DFT results

LuAlSi (lutetium aluminum silicide) (Cmcm) was studied in r2SCAN + Boltzmann transport (remark: this method missed its lab check), where its electron mean free path at 295 K, as ρλ over the phonon-limited resistivity (along a) equals 12.1 nm, its electron mean free path at 295 K, as ρλ over the phonon-limited resistivity (along b) equals 11.8 nm, its electron mean free path at 295 K, as ρλ over the phonon-limited resistivity (along c) equals 15.4 nm, its current-weighted electron mean free path at 295 K (along a) equals 13.7 nm, its current-weighted electron mean free path at 295 K (along b) equals 12.4 nm and its current-weighted electron mean free path at 295 K (along c) equals 17.8 nm.